DFT results

| compound | system | theory | remark | computed E$_g$(doped) − E$_g$(undoped), taken between host-like band edges [eV] |
|---|---|---|---|---|
| F-doped α-Ga$_2$O$_3$ (R-3c) with 2.08% of the O sites substituted (1.3×10²¹ cm⁻³) | regularly spaced neutral dopants, constrained to the pristine r2SCAN cell, no SO coupling | TASK on r2SCAN geometries | the same calculation in HSE06 missed its lab check | -0.076 |
| GaN:Al (P6₃mc) with [Al] = 6.1×10²⁰ cm⁻³ (1.39% of Ga sites) | regularly spaced neutral dopants, constrained to the pristine r2SCAN cell, no SO coupling | r2SCAN meta-GGA | the same calculation in HSE06 missed its lab check | 0.024 |
| CdTe (F-43m) with Na replacing 3.12% of the Cd atoms (4.5×10²⁰ cm⁻³) | neutral dopant repeated periodically, cell clamped at the dopant-free r2SCAN+rVV10 lattice, SO coupling ignored | LAK on r2SCAN geometries | the same calculation in HSE06 missed its lab check | 0.045 |
| C-doped BAs (F-43m, 3.12% of As sites substituted, 1.1×10²¹ cm⁻³) | regularly spaced neutral dopants, constrained to the pristine r2SCAN cell, no SO coupling | r2SCAN meta-GGA | the same calculation in HSE06 missed its lab check | -0.004 |
| cubic BN (F-43m) doped with Se on 6.25% of the N sites (5.3×10²¹ cm⁻³) | regularly spaced neutral dopants, constrained to the pristine r2SCAN cell, no SO coupling | r2SCAN meta-GGA | the same calculation in HSE06 missed its lab check | -0.703 |
| MgZnO2 (Pmc21) with Nb on 6.25% of the Mg sites (1.3×10²¹ cm⁻³) | ordered alloy, periodic array of neutral dopants, at the undoped r2SCAN lattice, no spin-orbit coupling | HSE06 on r2SCAN geometries | this method missed its lab check | -0.142 |
| GaAs (F-43m) with Cl replacing 3.12% of the As atoms (6.9×10²⁰ cm⁻³) | periodic neutral dopants on C$_{2v}$ sites, pristine r2SCAN cell, no SOC | TASK on r2SCAN geometries | not checked against measurements; other states lie between the host-like edges | 0.088 |
| B-substituted R3m InGaZnO$_4$ (In-site fraction 6.25%, dopant density 7.7×10²⁰ cm⁻³) | Ga and Zn on distinct layers, neutral supercell dopants, host r2SCAN lattice constants, 3m site symmetry, SOC neglected | r2SCAN meta-GGA | the same calculation in HSE06 missed its lab check; another form is close in energy, and other methods may prefer it | -0.022 |